Calculated properties

* a bilayer of α-In2Se3-type In2S3 (fourfold side down) on α-In2Se3-type In2S3 (fourfold side up) in AcBbA AbBcA stacking, at +2% biaxial strain, sites lettered from the bottom, anions in capitals: rev-vdW-DF2 (remark: not checked against measurements; a layer's own planes slip at some shifts, so it may keep its form only by symmetry) E_rel w.r.t. AcBbA BcCaB stacking 99.31 meV per unit cell, spacing of the atomic planes bounding the van der Waals gap 3.743 Å
* bilayer of α-In2Se3-type Ga2Te3 (fourfold side down) on α-In2Se3-type Ga2Te3 (fourfold side up) midway between AcBbA BcCaB and AcBbA CaAbC stacking, bottom-up stacking notation, uppercase anions: HSE06-D3(BJ) on r2SCAN+rVV10 geometries (remark: not checked against measurements; a layer's own planes slip at some shifts, so it may keep its form only by symmetry; sensitive to the layer spacing, which this method didn't relax) E_rel w.r.t. AcBbA BcCaB stacking 31.89 meV per unit cell